DFT results

Q: What does r²SCAN on HSE06 geometries give for a vacancy–O defect pair (Va_N–O_N) in beta-Si3N4 (space group P6_3/m) (charge -1, spin 1/2, on the N site with 3 Si at a mean 1.73 Å and the N site with 3 Si at a mean 1.74 Å, about Cs symmetry, nucleus: N with 3 Si at 1.72 to 1.78 Å, 3.28 Å from the atom with the most spin, mean of 2 alike)?
A: The quadrupole coupling eQVzz/h of ¹⁴N is -2.42 MHz and the net spin on the atom (in its Voronoi cell) is 0.029 electrons.

Q: What does HSE06 give for a H–N defect pair (H_i–N_O) in monoclinic HfO2 (space group P2_1/c) (O site type: 3 × Hf at mean 2.08 Å, spin polarization 1 μB at q = +3 and 0 μB at q = +2, metastable minimum used for q = +3) (remark: it has rearranged away from the named sites; one charge is never the lowest (negative U); the pair isn't bound at some charges; such values missed their lab check)?
A: The effective phonon energy (charge +3, along the +3/+2 configuration coordinate) is 36 meV, the relaxation energy (charge +2, from the geometry of charge +3) is 1.46 eV, the Huang Rhys factor (charge +2, from the geometry of charge +3) is 35, the effective phonon energy (charge +2, along the +3/+2 configuration coordinate) is 37 meV and the emission width at 0 K (electron capture at charge +3) is 0.62 eV.

Task: estimate the r²SCAN result for a Zn atom (neighbours O at 1.86, 1.88 and 1.91 Å; nearest metal Ga at 3.06 Å; 4.62 Å from the defect) at an O vacancy (charge +1; the missing O was bonded to 1 Ga and 2 Zn; nearest metals Ga at 1.8 Å, Zn at 2.6 Å, Zn at 2.8 Å, In at 3.0 Å and Ga at 3.7 Å) in low-density a-InGaZnO4 (ρ = 4.75 g/cm³) (remark: not checked against measurements; a learned potential made the glass; the isotropic part lacks core polarization; this form is never the stable one in HSE06).
Answer: isotropic ⁶⁷Zn hyperfine coupling 20.1 MHz, principal ⁶⁷Zn hyperfine value (smallest in size) 19.1 MHz, principal ⁶⁷Zn hyperfine value (middle in size) 19.9 MHz and principal ⁶⁷Zn hyperfine value (largest in size) 21.2 MHz

Task: estimate the r²SCAN+rVV10 result for wurtzite AlN co-doped with Be (25% of cation sites) and Si (25% of cation sites) (zero pressure, one Al24Be12Si12N48 SQS, single-domain state).
Answer: clamped-ion piezoelectric constant e33 -0.53 C/m², internal-strain part of the piezoelectric constant e33 1.63 C/m² and clamped-ion elastic constant C33 534 GPa

Q: What does r²SCAN give for an In atom (with a share of the trapped electrons; neighbours O at 2.08, 2.16 and 2.18 Å; nearest metal Ga at 2.69 Å; 3.93 Å from the defect) at interstitial H (charge -1; as a hydroxyl; nearest metals In at 2.4 Å, In at 2.5 Å, In at 2.9 Å, Ga at 2.9 Å and Ga at 3.3 Å) in amorphous InGaZnO_x (In/Ga/Zn molar ratio 3/1/1) (remark: not checked against measurements; a learned potential made the glass; metals trap two of the electrons, and in HSE06 such forms are almost never as stable as charge +1; without the cell's charged background, about 0.2 eV higher per unit of positive charge; with the core hole its sign may differ)?
A: The initial-state In 1s binding-energy shift (relative to its element's mean in the defect-free film) is 0.02 eV and the initial-state In 1s binding-energy shift (relative to the same atom without the defect) is -0.15 eV.

Q: What does r²SCAN ΔSCF on r²SCAN+rVV10 geometries give for a C atom (in C5H9O2; bonded to 2 C and O) of reacted acetylacetone (enol) (turned into C5H9O2 (with H from the slab, on Si)) on Si(111) surface with each outermost Si atom capped by one H atom (coverage = 0.87/nm2) (remark: other products may be lower)?
A: The core-level C 1s binding energy (from the vacuum level of the adsorbate-free surface, calibrated to one measured line) is 290.78 eV.

Task: estimate the LDA on r²SCAN+rVV10 geometries result for Y_Hf at the 180° domain wall on (100) in polar orthorhombic HfO2 (space group Pca2_1) (tetragonal mode in phase across the wall, in-register polar layers, -1 charge state, defect position (0, 0, 0) in nonpolar parent cell units, one defect every 51 Å² of wall) (remark: not checked against measurements; uncorrected for its images' field, which can attract the wall).
Answer: size of its energy difference between the two domains 0.004 eV

Q: What does ωB97M-V/SMD//B3LYP-D4 give for Si–N bond cleavage by aqueous HF2⁻ in the silicon nitride cluster model Si(OH)3-NHSiF3 (associative pathway, 3 additional explicit waters, etchant concentration 1 mol/L) (remark: this method missed its lab check)?
A: The Gibbs energy of the reactant complex relative to the separated reactants (25 °C) is 4.9 kJ/mol, the Gibbs energy of the first transition state relative to the separated reactants (Si-F forms and H transfer, 25 °C) is 72.3 kJ/mol, the Gibbs energy of the first intermediate relative to the separated reactants (adduct, 25 °C) is 10.9 kJ/mol, the Gibbs energy of the second transition state relative to the separated reactants (2 H transfers, 25 °C) is 24.7 kJ/mol, the Gibbs energy of the second intermediate relative to the separated reactants (adduct, 25 °C) is 11.4 kJ/mol and the Gibbs energy of the third transition state relative to the separated reactants (2 H transfers, 25 °C) is 46.7 kJ/mol.

Q: What does PBEsol on r²SCAN geometries give for interstitially incorporated Cu in amorphous Ta3N5 (net charge +2, Fermi energy at midgap, cell average over ground-state sites) (remark: not checked against measurements; a learned potential made the glass)?
A: The solution energy (against bulk Cu) is 0.01 eV and the solution energy (against a free Cu atom) is -4.07 eV.

Task: estimate the r²SCAN+rVV10//rev-vdW-DF2 result for CH2NH adsorbed on Hf/N-terminated HfN(100) (remark: the same calculation in rev-vdW-DF2 missed its lab check on binding energies).
Answer: harmonic free energy of adsorption at 10 Pa (200 °C) -1.22 eV, harmonic free energy of adsorption at 10 Pa (300 °C) -0.96 eV and harmonic free energy of adsorption at 10 Pa (400 °C) -0.71 eV

Task: estimate the r²SCAN+rVV10 result for the reaction O-H* + MoOF4 → O-MoOF3* + HF on native oxide of tungsten, modeled as amorphous WO3 with 4.1 OH per nm² (1.46 nm² of surface per supercell) (remark: this method missed its lab check on barriers; an unconfirmed saddle; one patch of a glass that a learned potential made).
Answer: activation barrier (from the adsorbed state) 0.40 eV and transition-state energy (relative to the separated reactants) -0.65 eV

Task: estimate the r²SCAN+rVV10//rev-vdW-DF2 result for atomic C adlayer on Si/Ti-terminated Ti5Si3(0001) (slab area 1.44 × 10⁻¹⁴ cm² per cell) (remark: not checked against measurements; the surface itself rearranges; a forced packing, past saturation; run without spin, with rev-vdW-DF2's change with spin added).
Answer: mean formation energy per adsorbate (16.0 per nm², against CH4(g) and H2(g)) 1.60 eV